With TASK, we obtain for a near-interface V_Ga-H defect in an Al₂O₃/GaN(0001) stack (d = 3.4 Å into GaN, interface 1: Ga-polar GaN(0001)/Al₂O₃) (remark: one site in one model; shallow levels aren't counted; the defect moves or rebonds away from this site; includes a wider rearrangement of the stack) a stable charge with the Fermi level at the VBM of GaN of 4 e and a stable charge with the Fermi level at the CBM of GaN of -2 e.